DFT results

Calculations on CCHCH2CHCCH2CH2CO adsorbed on Pt(111) with rev-vdW-DF2 yield a nearest surface Pt distance from adsorbate C of 1.97 Å, a largest C-C bond length inside the adsorbate of 1.53 Å and a length of the C–O bond in the adsorbed state of 1.21 Å.